Simulation summary

compound, space group, case, method, remark, result
a-InGaO (In:Ga = 3:1), -, "In atom (bonded to 5 O; 3.02 Å from the defect) at an O vacancy holding two H (charge 0; as two H on metals; the missing O was bonded to 1 In and 2 Ga; nearest metals Ga at 1.9 Å, Ga at 2.0 Å, In at 2.3 Å, In at 3.2 Å and Ga at 3.2 Å)", HSE06 on r2SCAN geometries, "such values missed their lab check, which had only other elements; a learned potential made the glass; the sign means little, as η is near 1", ¹¹⁵In nuclear quadrupole coupling constant (C_Q) 199 MHz
"Mo(110)-(2×1)-O (θ = 1/2, 3-fold hollow sites)", -, "Cl atom (bonded to Ti; one of 2 alike) of intact adsorbed TiCl4, coverage 0.89 per nm²", PBEsol ΔSCF on r2SCAN+rVV10 geometries, "not checked against measurements; partly dissociated, with a bond stretched by over 18%; at best metastable, as a reacted form is lower", Cl 2p3/2 binding energy shift relative to Cl bonded to Ti in gas-phase TiCl4 (work function of the adsorbate-free surface added) -2.89 eV
silicon–carbon bond cleavage by HF under aqueous conditions for SiC or SiCO modeled as the cluster Si(OH)3-CH2SiH3, -, "3 further explicit waters, etchant at 1 mol/L, dissociative path", ωB97M-V/C-PCM//B3LYP-D4, this method missed its lab check, activation free energy at 25 °C (largest rise from the reactants or any earlier minimum) 162.3 kJ/mol; log10 of the Eyring rate constant per bond (s⁻¹) at 25 °C and 1 M etchant -15.6
clean (-111) face of HfO2 in the monoclinic phase, -, "O atom (bonded to N, and to Hf of the surface) of intact adsorbed N2O, coverage 0.76 per nm²", r2SCAN ΔSCF on r2SCAN+rVV10 geometries, "its lab check passed, but had no case like this", initial-state contribution to the substrate-referenced oxygen 1s binding-energy shift 3.80 eV
La on Hf's site in a stack of monoclinic HfO2(010) between TiN(001) electrodes, -, "2.8 Å from the electrode's outer plane at interface 1, at a site bonded to 7 O, 9.4×10¹³ per cm²", PBEsol, one site in one model; only its sign was checked against measurements, electron injection barrier shift (positive = EWF increase) 0.21 eV
"Y- and Nb-codoped o-ZrO2 (Pca2₁), Y at 6.25% and Nb at 6.25% of the cation sublattice", -, "(001) film at -2% biaxial strain, one quasi-random Zr28Y2Nb2O64 cell, lowest unconstrained path found for polarization reversal in 32 formula units", HSE06 on r2SCAN+rVV10 geometries, -, calculated band gap (at the transition state) 4.7 eV
gas-phase reaction GeCl3(NiPr2) → GeHCl3 + iPrN=CMe2, -, -, ωB97M(2)//PBE0-D3(BJ), not checked against measurements, ΔH‡_298K for a single step 266.5 kJ/mol
the reaction SiCl2F* → SiClF* + Cl* on Si-terminated tetragonal WSi2(112), -, -, RPBE//rev-vdW-DF2, the saddle has no imaginary mode on a rigid slab; the surface itself rearranges, Ea from the adsorbed reactant 0.47 eV
antipolar o-Hf0.5Zr0.5O2 (Pbca) with 9.38% of cation sites occupied by Al and 9.38% by P, -, "stress-free, one quasi-random Hf13Zr13Al3P3O64 cell", PBEsol, not checked against measurements, calculated band gap (counting any defect levels) 3.4 eV
V2Al5Ge5, "Cmcm, no. 63", "r2SCAN structure, axes a < c < b", PBEsol + Boltzmann transport with a constant mean free path, the same calculation in r2SCAN missed its lab check; the mean Hall coefficient's sign depends on the scattering that is assumed, ordinary Hall coefficient R0 at 295 K in a weak field parallel to a (negative for electron-like carriers) 0.808 ×10⁻¹⁰ m³/C; ordinary low-field Hall coefficient RH for B ∥ b at 295 K (negative for electrons) -4.88 ×10⁻¹⁰ m³/C; low-field ordinary Hall coefficient RH at 295 K for B ∥ c 3.10 ×10⁻¹⁰ m³/C; direction-averaged initial slope dρ_H/dB of the ordinary Hall resistivity at 295 K (negative if electron-like) -0.324 ×10⁻¹⁰ m³/C
isolated neutral Ga–Ag diatomic system, -, "lowest electronic state found, head-on collision, by centre-of-mass energy", scalar-relativistic CCSD(T), not checked against measurements, turning-point distance for a collision energy of 1 eV 1.865 Å; turning-point distance for a collision energy of 3 eV 1.763 Å; turning-point distance for a collision energy of 10 eV 1.577 Å; turning-point distance for a collision energy of 30 eV 1.360 Å; turning-point distance for a collision energy of 100 eV 1.107 Å; turning-point distance for a collision energy of 300 eV 0.866 Å
"clean strained-Si (001) surface (2×1, +3.0% in-plane strain)", -, "reaction Ga (second layer) + Si (top layer) → Ga (top layer) + Si (second layer) (direct exchange between the top two layers; the two bonded atoms swap places directly, with no adatom or vacancy to help), 2.51 nm² cell", r2SCAN+rVV10, a bare dimer is flat rather than buckled in some state; a structure isn't fully relaxed; its electronic state is in doubt; on this stretched face a flat dimer may be lower; other bonds change too, ZPE correction to the barrier -0.04 eV
amorphous In-Ga-Zn oxide (In:Ga:Zn = 10:1:1), -, "O atom (neighbours In at 2.06 Å (which has 5 O), In at 2.11 Å (5 O), In at 2.11 Å (6 O); 2.98 Å from the defect) at an O vacancy holding one H (charge +1; as H on metal; the missing O was bonded to 4 In; nearest metals In at 2.1 Å, In at 2.2 Å, In at 2.3 Å, In at 2.6 Å and In at 3.5 Å)", r2SCAN ΔSCF, "not checked against measurements; a learned potential made the glass; without the cell's charged background, about 0.2 eV higher per unit of positive charge", O 1s BE shift vs. mean O BE of the defect-free film 0.01 eV
gaseous Ru(EtCp)(dmpd), -, "name: (2,4-dimethylpentadienyl)(ethylcyclopentadienyl)ruthenium (DER)", ωB97M-V without VV10//ωB97X-D3(BJ), -, molecular dipole moment 1.03 D
wurtzite AlN with Zn on 16.7% of the cation sites and Zr on 16.7% of the cation sites, -, "stress-free, one quasi-random Al32Zn8Zr8N48 cell, uniform polarization reversal through the layered hexagonal structure", HSE06 on r2SCAN+rVV10 geometries, not checked against measurements, polarization reversal barrier 163.3 meV per formula unit
polar orthorhombic (Pca21) HfO2 with V on 12.5% of the cation sites and N on 6.25% of the anion sites, -, "stress-free, one quasi-random Hf28V4O60N4 cell", r2SCAN+rVV10, -, effective coordination number of V 4.0; mean V bond length 1.811 Å; effective coordination number of Hf 6.4; mean Hf bond length 2.117 Å; effective coordination number of O 3.1; mean O bond length 2.092 Å